{"compound": "PbGaO(BO3)", "space_group": "Pnma", "method": "r2SCAN", "elastic shear modulus [GPa]": 40.9, "Young's modulus (Y) [GPa]": 104, "Poisson's ratio": 0.28, "volumetric mass density [g/cm3]": 6.79, "bulk modulus B [GPa]": 66.1, "A^U": 4.1}
{"compound": "BaLaRu2Ge2", "space_group": "P4mm, #99", "method": "r2SCAN", "elastic shear modulus [GPa]": 28.0, "Young's modulus (Y) [GPa]": 68.9, "Poisson's ratio": 0.23, "volumetric mass density [g/cm3]": 6.95, "bulk modulus B [GPa]": 28.7, "A^U": 4.1}
{"compound": "C4H5LiO6", "space_group": "P21, #4", "method": "r2SCAN+rVV10", "elastic shear modulus [GPa]": 12.7, "Young's modulus (Y) [GPa]": 33.1, "Poisson's ratio": 0.30, "volumetric mass density [g/cm3]": 1.78, "bulk modulus B [GPa]": 26.1, "A^U": 2.9}
{"compound": "alpha-NaFeO2-type KBiS2", "method": "r2SCAN+rVV10", "elastic shear modulus [GPa]": 26.8, "Young's modulus (Y) [GPa]": 67.1, "Poisson's ratio": 0.25, "volumetric mass density [g/cm3]": 4.84, "bulk modulus B [GPa]": 44.9, "A^U": 1.0}
{"compound": "Ti2NbP2", "space_group": "P4/mbm, #127", "method": "r2SCAN", "elastic shear modulus [GPa]": 93.5, "Young's modulus (Y) [GPa]": 236, "Poisson's ratio": 0.26, "volumetric mass density [g/cm3]": 5.65, "bulk modulus B [GPa]": 165, "A^U": 0.14}
{"compound": "Zn2MnPN4", "space_group": "I-42m, #121", "method": "r2SCAN", "elastic shear modulus [GPa]": 93.8, "Young's modulus (Y) [GPa]": 241, "Poisson's ratio": 0.29, "volumetric mass density [g/cm3]": 5.30, "bulk modulus B [GPa]": 187, "A^U": 0.47}
{"compound": "Bi11Sb", "space_group": "Cm", "method": "r2SCAN+rVV10", "elastic shear modulus [GPa]": 16.8, "Young's modulus (Y) [GPa]": 43.4, "Poisson's ratio": 0.29, "volumetric mass density [g/cm3]": 9.54, "bulk modulus B [GPa]": 31.5, "A^U": 2.2}
{"compound": "CaAg3O4", "space_group": "Pm-3n", "method": "r2SCAN", "elastic shear modulus [GPa]": 26.4, "Young's modulus (Y) [GPa]": 74.4, "Poisson's ratio": 0.41, "volumetric mass density [g/cm3]": 6.64, "bulk modulus B [GPa]": 136, "A^U": 1.4}
{"compound": "LaPd4Ag", "space_group": "F-43m, #216", "method": "r2SCAN", "elastic shear modulus [GPa]": 40.6, "Young's modulus (Y) [GPa]": 110, "Poisson's ratio": 0.35, "volumetric mass density [g/cm3]": 10.1, "bulk modulus B [GPa]": 126, "A^U": 0.14}
{"compound": "LaPd2SbP", "space_group": "P4/nmm", "method": "r2SCAN", "elastic shear modulus [GPa]": 36.8, "Young's modulus (Y) [GPa]": 99.6, "Poisson's ratio": 0.35, "volumetric mass density [g/cm3]": 8.16, "bulk modulus B [GPa]": 113, "A^U": 0.06}
{"compound": "DyCo(CN)6·4H2O", "space_group": "Cmcm, #63", "method": "r2SCAN+rVV10", "elastic shear modulus [GPa]": 15.5, "Young's modulus (Y) [GPa]": 41.6, "Poisson's ratio": 0.34, "volumetric mass density [g/cm3]": 2.48, "bulk modulus B [GPa]": 42.7, "A^U": 0.51}
{"compound": "CaGe2O5", "space_group": "Pbam, #55", "method": "r2SCAN", "elastic shear modulus [GPa]": 92.3, "Young's modulus (Y) [GPa]": 234, "Poisson's ratio": 0.27, "volumetric mass density [g/cm3]": 5.08, "bulk modulus B [GPa]": 162, "A^U": 0.22, "experiment": "CaGe2O5 (phase not stated): density = 4.86 g/cm³"}
{"compound": "TlDyP2Se6", "space_group": "P21, #4", "method": "r2SCAN+rVV10", "elastic shear modulus [GPa]": 15.7, "Young's modulus (Y) [GPa]": 40.1, "Poisson's ratio": 0.27, "volumetric mass density [g/cm3]": 5.81, "bulk modulus B [GPa]": 28.9, "A^U": 0.55}
{"compound": "BeSnAsP", "space_group": "I212121, #24", "method": "r2SCAN", "elastic shear modulus [GPa]": 50.6, "Young's modulus (Y) [GPa]": 123, "Poisson's ratio": 0.22, "volumetric mass density [g/cm3]": 4.61, "bulk modulus B [GPa]": 73.3, "A^U": 0.35}
{"compound": "Ca3Nb4O12F2", "space_group": "R-3m, #166", "method": "r2SCAN", "elastic shear modulus [GPa]": 90.1, "Young's modulus (Y) [GPa]": 221, "Poisson's ratio": 0.23, "volumetric mass density [g/cm3]": 4.23, "bulk modulus B [GPa]": 135, "A^U": 0.07}
{"compound": "Yb2RuH6", "space_group": "Fm-3m, #225", "method": "r2SCAN", "elastic shear modulus [GPa]": 45.4, "Young's modulus (Y) [GPa]": 112, "Poisson's ratio": 0.23, "volumetric mass density [g/cm3]": 8.32, "bulk modulus B [GPa]": 69.9, "A^U": 0.09, "experiment": "density = 7.68 g/cm³ (H6RuSr2 type)"}
{"compound": "SrAgAu2Zn", "space_group": "I-4m2, #119", "method": "r2SCAN", "elastic shear modulus [GPa]": 11.5, "Young's modulus (Y) [GPa]": 32.8, "Poisson's ratio": 0.42, "volumetric mass density [g/cm3]": 9.82, "bulk modulus B [GPa]": 67.4, "A^U": 0.37}
{"compound": "Zr2ZnN", "space_group": "P63/mmc", "method": "r2SCAN", "elastic shear modulus [GPa]": 81.1, "Young's modulus (Y) [GPa]": 203, "Poisson's ratio": 0.25, "volumetric mass density [g/cm3]": 6.67, "bulk modulus B [GPa]": 136, "A^U": 0.14}
{"compound": "K2Ag2SnSe4", "space_group": "P2/c, #13", "method": "r2SCAN+rVV10", "elastic shear modulus [GPa]": 11.3, "Young's modulus (Y) [GPa]": 29.9, "Poisson's ratio": 0.32, "volumetric mass density [g/cm3]": 4.89, "bulk modulus B [GPa]": 28.0, "A^U": 0.99, "experiment": "K2Ag2SnSe4 (monoclinic): density = 4.845 g/cm³ (single crystal, from X-ray cell)"}
{"compound": "Ba4PtGa3", "space_group": "Pmm2", "method": "r2SCAN", "elastic shear modulus [GPa]": 9.9, "Young's modulus (Y) [GPa]": 26.7, "Poisson's ratio": 0.34, "volumetric mass density [g/cm3]": 5.88, "bulk modulus B [GPa]": 27.9, "A^U": 0.86}
{"compound": "calcium-ferrite-type CaCo2O4", "method": "r2SCAN+U", "elastic shear modulus [GPa]": 134, "Young's modulus (Y) [GPa]": 332, "Poisson's ratio": 0.24, "volumetric mass density [g/cm3]": 5.64, "bulk modulus B [GPa]": 215, "A^U": 0.12}
{"compound": "MgZrRhIn", "space_group": "F-43m", "method": "r2SCAN", "elastic shear modulus [GPa]": 49.6, "Young's modulus (Y) [GPa]": 131, "Poisson's ratio": 0.32, "volumetric mass density [g/cm3]": 7.70, "bulk modulus B [GPa]": 124, "A^U": 2.4}
{"compound": "Y5Pt2Sb", "space_group": "I4/mcm, #140", "method": "r2SCAN", "elastic shear modulus [GPa]": 26.3, "Young's modulus (Y) [GPa]": 70.4, "Poisson's ratio": 0.34, "volumetric mass density [g/cm3]": 7.73, "bulk modulus B [GPa]": 73.3, "A^U": 1.4}
{"compound": "K4ZnAs2", "space_group": "R-3m, #166", "method": "r2SCAN+rVV10", "elastic shear modulus [GPa]": 8.1, "Young's modulus (Y) [GPa]": 21.1, "Poisson's ratio": 0.30, "volumetric mass density [g/cm3]": 2.47, "bulk modulus B [GPa]": 17.6, "A^U": 1.7}